Formula, System, Functional, Remark, Result
amorphous Ga2O3, "reaction Ga-O + H2O → Ga-OH + H-O of one molecule with one Ga-O bond, at one 1.84 Å bond picked as typical, with the attacked Ga bonded to 4 O, and the leaving O to 3 Ga at angles of 114° and 114° to the bond, with the molecule beside it, before it reacts", r2SCAN+rVV10, a learned potential made the glass; other bonds change too, Bader effective charge of the Ga being attacked 1.95 e; partial charge (Bader) on the leaving O -1.30 e; net Bader charge on the reacting molecule's O -1.30 e; partial charge (Bader) on the transferred H 0.64 e
amorphous InGaZnO4, "reaction Ga-O + H2 → Ga-H + H-O of one molecule with one Ga-O bond, at one 2.01 Å bond picked as typical, with the attacked Ga bonded to 5 O, and the leaving O to 2 Ga and 2 Zn at angles of 89°, 106° and 126° to the bond, before the molecule comes", r2SCAN+rVV10, a learned potential made the glass, Bader effective charge of the Ga being attacked 1.92 e; partial charge (Bader) on the leaving O -1.31 e